First-principles data

r2SCAN molecular dynamics gives the recoil ejection of SiH3 from the surface of (100)-oriented Si (2×1 reconstruction, starting termination of one H per dimer atom, subsequent HCl uptake of 5.1 nm⁻²) (COM kick to SiH₃ along the outward normal, E_recoil = 4.047 eV, 1 Si-Si bond to slab, group's Si at depth 2.39 Å from topmost atom, A_cell = 1.18 nm², T = 0 K, one run) a normal kinetic energy of SiH₃ at 195.81 fs of 0.19 eV, a normal kinetic energy of SiH₃ at 241.3 fs of 0.23 eV and a normal kinetic energy of SiH₃ at 280.9 fs of 0.26 eV.